Compound  Symmetry  Theory  Resistivity–mean free path product along the worst axis [×10⁻¹⁶ Ω m²]
Mg4 Pd5 Pt4  I4/m  r²SCAN  20.3
Hf1 La1 N2  R3̄m  r²SCAN  17.7
Al6 Pd1 Zr2  P3̄m1  r²SCAN  39.2
Mg2 Zr1  Cmcm  r²SCAN  19.7